First-principles data

formula; case; method; remark; result
threefold-coordinated Si atom (Si_3≡Si•) near the interface of HfO₂/SiO₂ on Si(001); 0.6 Å into the Si from interface 4, the lower (001) face of Si against SiO2, total charge 0, reaction: Si-H + H2O → Si-OH + H2; r2SCAN meta-GGA; "one path at one site in one model; an end point may not be fully relaxed; the products have a lower arrangement; not checked against measurements"; reverse reaction barrier 1.71 eV
β-Si₃N₄(0001) with 6.0 surface NH₂ and 6.0 surface NH species per square nanometre; "reaction N-H* + Si2Cl6 → N-Si(SiCl3)Cl2* + HCl (first ligand exchange; SiCl3 = trichlorosilyl), 1.50 nm² supercell"; ωB97M-V//r²SCAN+rVV10; "r2SCAN+rVV10 missed its lab check on barriers; other bonds change too"; "reverse reaction barrier relative to the adsorbed product state 1.03 eV; energetic span of the reaction path, desorption included (largest rise from any state to a later one) 0.79 eV"
regular O atom near the a-SiO₂/a-InGaZnO₄ interface (model 2); 6.4 Å into the amorphous InGaZnO4 from interface 2, total charge +1, reaction: O-H → H on another O, sought towards the channel's middle; r2SCAN meta-GGA; "one path at one site in one model; may include a change elsewhere in the stack; the products have a lower arrangement; not checked against measurements"; "reverse reaction barrier 0.52 eV; reaction energy, ΔE -0.39 eV"
otherwise clean Si(001)-2×1, with one Ge atom in the nearest like top site that isn't bonded to the site; "reaction PH2* → PH* + H* (decomposition of an adsorbed fragment; the group's H moves to a surface Si atom that is two bonds from its site, and its P atom bonds to a surface Ge atom that is two bonds from its site) at the two atoms of one dimer (Si-PH2 and Si-H), 2.36 nm² cell"; rev-vdW-DF2//r²SCAN+rVV10; "r2SCAN+rVV10 missed its lab check on barriers; a bare dimer is flat rather than buckled in some state; a spin crossing wasn't calculated; its electronic state is in doubt"; activation energy of the reverse reaction 0.76 eV
O vacancy near the amorphous Al₂O₃/amorphous InGaZn₄O₇ interface; 1.3 Å into the amorphous Al2O3 from interface 2, total charge +1, reaction: H in the O vacancy → the vacancy + H on a nearby anion; HSE06 hybrid DFT; "one path at one site in one model; the products have a lower arrangement; not checked against measurements"; "reverse reaction barrier 0.27 eV; reaction energy, ΔE 1.53 eV"
α-cristobalite SiO₂(101) surface with 4.9 single silanols/nm²; "etch step (*O)3Ti(OH) + HF(g) → (*O)3TiF + H2O(g) (HF replacing OH; Ti in place of the reacting Si atom), cell area 1.63 nm²"; HSE06-D3(BJ)//r²SCAN+rVV10 with a ωB97M-V cluster correction; "r2SCAN+rVV10 missed its lab check on barriers; a higher saddle may lie on the way; the saddle covers only a later part of the step; the saddle covers only part of the step"; activation energy of the reverse reaction starting from the adsorbed products 0.18 eV
near-interface O vacancy at Al₂O₃ on cation-terminated In₀.₅Ga₀.₅As(001); 2.0 Å into the amorphous Al2O3 from interface 1, the upper cation-terminated (001) face of In0.5Ga0.5As against Al2O3, total charge +1, reaction: H in the O vacancy → the vacancy + H on a nearby anion; HISS; "one path at one site in one model; the products have a lower arrangement; not checked against measurements"; reverse reaction barrier 0.31 eV
dangling bond on a Si atom bound to one other Si and two O atoms in the vicinity of the SiO₂ interface on (110) Si₀.₇₅Ge₀.₂₅ pseudomorphic to Si; 1.4 Å into the amorphous SiO2 from interface 1, total charge +1, reaction: Si-H → bare Si + H in a nearby bond; HISS; "one path at one site in one model; the same calculation in HSE06 missed its lab check"; reverse reaction barrier 0.60 eV
clean Si(001) 2×1; reaction GeH4(g) → GeH3* + H* (dissociative adsorption) at neighbouring atoms of two dimers in one row (bare Si and bare Si), 2.36 nm² supercell; r²SCAN+rVV10; "this method missed its lab check on barriers; other bonds change too; the product isn't quite the equation's"; activation energy of the reverse reaction 1.71 eV
host-network oxygen near the interface of a-InGaZn₄O₇ covered by a-HfO₂; 3.1 Å into the amorphous HfO2 from interface 2, total charge +1, reaction: O-H → H on another O, sought towards the channel's middle; HSE06 hybrid DFT; "one path at one site in one model; the products have a lower arrangement; not checked against measurements"; "reverse reaction barrier 0.26 eV; reaction energy, ΔE 0.16 eV"
normal Si-Si linkage near the interface of Si-lattice-matched strained Si₀.₅Ge₀.₅(001) with SiO₂; 1.6 Å into the Si0.5Ge0.5 from interface 1, total charge 0, reaction: Si-Si + HF → Si-F + H-Si; HSE06 hybrid DFT; "one path at one site in one model; the products have a lower arrangement; not checked against measurements"; "reverse reaction barrier 1.72 eV; reaction energy, ΔE 0.34 eV"
AlN(10-10) (clean surface); "etch step *AlCl + HCl(g) → *AlCl-Cl + H (on 1 N) (HCl splitting its H-Cl bond; once the site has reacted with 1 HCl), cell area 0.93 nm²"; RPBE//r²SCAN+rVV10; "not checked against measurements; a barrierless path may exist; a higher saddle may lie on the way; other bonds change too; the product isn't quite the equation's; the saddle covers only a later part of the step; the saddle covers only part of the step"; reverse barrier height 0.06 eV
intact Zn–O bond near the amorphous HfO₂/amorphous InGa₃Zn₂O₈ interface; 0.3 Å into the amorphous HfO2 from interface 1, total charge 0, reaction: Zn-O + H2 → Zn-H + H-O; r²SCAN+rVV10; "one path at one site in one model; the bonds that change differ from those named; the end differs between HSE06 and r2SCAN; not checked against measurements"; "reverse reaction barrier 0.19 eV; reaction energy, ΔE -0.13 eV"
a Si dangling bond (backed by three O) near the interface of SiO2 on the polar faces of 4H-SiC; 4.6 Å into the amorphous SiO2 from interface 1, the Si face, (0001), of 4H-SiC against SiO2, total charge 0, reaction: Si-Cl + H2O → Si-OH + HCl; r²SCAN+rVV10; "one path at one site in one model; an end point may not be fully relaxed; a higher saddle may be missing; the path dips below its end; the products have a lower arrangement; not checked against measurements"; reverse reaction barrier 1.26 eV
aminated monoclinic HfO₂(001), with 3.8 bridging NH₂ and 3.8 bridging OH per nm²; etch step *Hf + *OH + HBr(g) → *Hf-Br + H2O(g) (HBr turning OH into H2O), 1.06 nm² supercell; ωB97M-V//r²SCAN+rVV10; "not checked against measurements; a lower path may exist; other bonds change too; the surface is metastable, as it has a lower form"; "activation energy of the reverse reaction, measured from the adsorbed products 1.48 eV; effective barrier including desorption, defined as the largest rise from any state to a later state 2.35 eV"
O vacancy near the SiO₂/Si(001) interface (model 2); 1.4 Å into the Si from interface 1, total charge 0, reaction: Si-Si + H2 → Si-H + H-Si; r2SCAN meta-GGA; "one path at one site in one model; may include a change elsewhere in the stack; not checked against measurements"; reverse reaction barrier 1.79 eV